Calculated properties

Formula; Case; Theory; Remark; Energy change on segregation from the most stable site in bulk NiSi (negative for binding) [eV]
asymmetric (2 -3 5)/(-1 0 -1) boundary between MnP-type NiSi grains misoriented by 104° with carbon in interstitial boundary sites; site 18 of 147, sorted from most to least stable with an ML potential, 0.79 solute atoms nm⁻²; DFT (r2SCAN); "not checked against measurements; may depend on the cell's size"; -0.91